First-principles data

With r2SCAN+U, we obtain for CuFe(PO4)2 [No. 1] a copper 3d density of states at the Fermi energy per eV per copper atom of 0.068, an iron 3d density of states at the Fermi energy per eV per iron atom of 0.10, a phosphorus 3p density of states at the Fermi energy per eV per phosphorus atom of 0.003 and an oxygen 2p density of states at the Fermi energy per eV per oxygen atom of 0.19.
With DFT-r2SCAN, we obtain for VAlAsO [P4/nmm] a Vzz(O) of -1.15 ×10²¹ V/m², an O quadrupolar asymmetry parameter ηQ of 0.00, an O quadrupolar coupling magnitude of 0.710 MHz and a highest ν_NQR(O) of 0.213 MHz.